Computed values

tetragonal Zn5S2Se2Te (I-4m2)
functional: r2SCAN
E_form: -0.81 eV per atom

rhombohedral MgZnO2 (R3m)
functional: PBE+D3(BJ)
E_form: -2.02 eV per atom

anatase-type ZrO2, (110) biaxial strain, ε = -3%
functional: PBEsol
strain energy: 14.21 meV atom⁻¹
mean in-plane stress σ∥ (positive = tensile): -5.187 GPa

cubic Mg4TiSiO8 (F-43m)
functional: SCAN
E_form: -3.17 eV per atom

orthorhombic ZrGe2SiO8 (Cmmm), (001) biaxial strain, ε = +0.8%
functional: rigid-ion Morse (force field)
V/N: 10.1 Å^3/atom

monoclinic FeCoPtNi (Pm), -1.5% strain applied along the [100] axis
functional: EAM (force field)
V/N: 11.8 Å^3/atom

C15 TaCo2 (Fd-3m), +1.2% strain applied along the [001] axis
functional: EAM (force field)
strain energy: 0.897 meV atom⁻¹
applied uniaxial stress (σ > 0 for tension): 1.847 GPa

monoclinic Hf2ZrGeO8 (C2/m)
functional: PBEsol
V/N: 10.4 Å^3/atom

tetragonal CsRbCu2Hf2N4 (I-42m), +1.5% equibiaxial strain in (001), other strain components zero
functional: PBEsol
remark: doubtful: the gap is so narrow that the bands may be crossed or inverted
calculated minimum direct energy gap: 0.641 eV

tetragonal LaAlGe (I4_1md), +1.5% strain applied along the [110] axis
functional: SCAN
density of states N(E) averaged over approximately EF ± 0.2 eV: 0.219 states/eV per atom

orthorhombic Pt3NiSi4 (Cmc2_1), (001) biaxial strain, ε = -1%
functional: PBEsol
a-axis length: 6.982 Å
b lattice parameter: 11.63 Å
c lattice constant: 5.529 Å
crystallographic density Dx: 11.19 g/cc
mean nearest-neighbour (NN) spacing: 2.357 Å
minimum first-shell distance around Ni: 2.331 Å

orthorhombic Hg3SeTe2 (C222_1)
functional: PBEsol
E_form: -0.16 eV per atom

cubic AlSb
functional: PBEsol
one-third of the trace of the high-frequency dielectric tensor: 12.01
n∞ (orientational average): 3.465
birefringence n∥ − n⊥ relative to the optic axis: 0.000
observed: electronic permittivity = 10.24 (zincblende, from refractive index), refractive index = 3.2 (optical region)

tetragonal InHF2 (P4/mmm), (001) biaxial strain, ε = +1.5%
functional: GW (G0W0@PBE)
calculated minimum direct energy gap: 4.245 eV

cubic Se (Pm-3m), R-3m starting geometry
functional: r²SCAN+D4
bulk modulus: 80 GPa
observed: Se (P3121): bulk modulus = 8.3 GPa (298 K)

ScTe2Sb3Se (R3m), -2% biaxial strain in the (10-10) plane
functional: LDA
remark: doubtful
density of states N(E) averaged over approximately EF ± 0.2 eV: 0.175 states/eV per atom